Computed values

compound  case  theory  remark  result
decomposition of surface-bound CH₃CHCH₂ to surface-bound CH₃CCH₂ and hydrogen adatom on Mo(110)  -  harmonic transition-state theory on r²SCAN+rVV10//rev-vdW-DF2  the same calculation in rev-vdW-DF2 missed its lab check on barriers  log10(k1/s⁻¹), forward step, T = 200 °C 10.0; log10(k1/s⁻¹), forward step, T = 300 °C 10.6; log10(k1/s⁻¹), forward step, T = 400 °C 11.0; common logarithm of the rate constant of the back reaction in s⁻¹ per site, at 300 °C and unit coverages 4.3; log₁₀ of the surface reaction probability per collision from the gas phase at 300 °C 0.0
reaction Ru(dmpd)2* + H* → Ru(dmpd)* + Hdmpd* on Ru(0001) precovered with 5.0 H per nm²  1.59 nm² cell, Hdmpd: 2,4-dimethyl-1,3-pentadiene, dmpd: 2,4-dimethylpentadienyl  harmonic transition-state theory on optB88-vdW//rev-vdW-DF2  the same calculation in rev-vdW-DF2 missed its lab check on clean surfaces' barriers; the search may have missed a lower arrangement of the layer; the barrier may be too low, as DFT didn't follow the whole path; DFT didn't follow the whole path; may be too fast, as any rise to the separated fragments isn't counted  log₁₀(k1/s⁻¹), forward step, per site with θ = 1 for each adsorbed reactant, T = 200 °C 3.6; log₁₀(k1/s⁻¹), forward step, per site with θ = 1 for each adsorbed reactant, T = 300 °C 5.3; log₁₀(k1/s⁻¹), forward step, per site with θ = 1 for each adsorbed reactant, T = 400 °C 6.6
H loss from cyclo[C(CHC)CCHCHCH]* to the surface, giving cyclo[C(CHC)CCCHCH]* + H*, on Rh(211)  -  harmonic transition-state theory on optB88-vdW//rev-vdW-DF2  the same calculation in rev-vdW-DF2 missed its lab check on barriers  log10(k1/s⁻¹), forward step, T = 200 °C 6.5; log10(k1/s⁻¹), forward step, T = 300 °C 7.7; log10(k1/s⁻¹), forward step, T = 400 °C 8.5; common logarithm of the rate constant of the back reaction in s⁻¹ per site, at 300 °C and unit coverages 7.8
the reaction CNH2* → CNH* + H* on Si-terminated HfSi(210) (axes b < c < a)  -  harmonic transition-state theory on r²SCAN+rVV10//rev-vdW-DF2  the same calculation in rev-vdW-DF2 missed its lab check on barriers  log10(k1/s⁻¹), forward step, T = 200 °C 2.2; log10(k1/s⁻¹), forward step, T = 300 °C 4.2; log10(k1/s⁻¹), forward step, T = 400 °C 5.6; common logarithm of the rate constant of the back reaction in s⁻¹ per site, at 300 °C and unit coverages 4.9
AlH₃(N(CH₃)₃)* → AlH₃* + N(CH₃)₃* on the Al-terminated Al₃Ta(110) surface  -  harmonic transition-state theory on r²SCAN+rVV10//rev-vdW-DF2  the same calculation in rev-vdW-DF2 missed its lab check on barriers  log10(k1/s⁻¹), forward step, T = 200 °C 6.0; log10(k1/s⁻¹), forward step, T = 300 °C 7.3; log10(k1/s⁻¹), forward step, T = 400 °C 8.1; common logarithm of the rate constant of the back reaction in s⁻¹ per site, at 300 °C and unit coverages 5.3; log₁₀ of the surface reaction probability per collision from the gas phase at 300 °C 0.0
surface reaction CO* → C* + O* over the Si-terminated (10-12) plane of TaSi₂  -  harmonic transition-state theory on r²SCAN+rVV10//rev-vdW-DF2  the same calculation in rev-vdW-DF2 missed its lab check on barriers  log10(k1/s⁻¹), forward step, T = 200 °C 0.3; log10(k1/s⁻¹), forward step, T = 300 °C 2.3; log10(k1/s⁻¹), forward step, T = 400 °C 3.7; log₁₀ of the surface reaction probability per collision from the gas phase at 300 °C -0.9
surface reaction NH₃* + I* ⟶ NH₂* + HI* on the Al/Ir-terminated IrAl(110) slab  -  harmonic transition-state theory on r²SCAN+rVV10//rev-vdW-DF2  the same calculation in rev-vdW-DF2 missed its lab check on barriers  log₁₀(k1/s⁻¹), forward step, per site with θ = 1 for each adsorbed reactant, T = 200 °C -6.0; log₁₀(k1/s⁻¹), forward step, per site with θ = 1 for each adsorbed reactant, T = 300 °C -2.9; log₁₀(k1/s⁻¹), forward step, per site with θ = 1 for each adsorbed reactant, T = 400 °C -0.7; common logarithm of the rate constant of the back reaction in s⁻¹ per site, at 300 °C and unit coverages 11.6
decomposition of surface-bound CCCHCHCHCHCHO to surface-bound CHCHCHCHCHCC and oxygen adatom on Cu(111)  -  harmonic transition-state theory on r²SCAN+rVV10//rev-vdW-DF2  the same calculation in rev-vdW-DF2 missed its lab check on barriers  log10(k1/s⁻¹), forward step, T = 200 °C -8.4; log10(k1/s⁻¹), forward step, T = 300 °C -4.6; log10(k1/s⁻¹), forward step, T = 400 °C -1.9; common logarithm of the rate constant of the back reaction in s⁻¹ per site, at 300 °C and unit coverages 2.6